Simulation summary

BiYLa4O6 in C2/m, monoclinic / DFT (PBEsol) (remark: doubtful: the cell and its end members may not have kept one structure) / formation energy referenced to the P-3m1 phases of La2YO3 and La2BiO3 58.41 meV per atom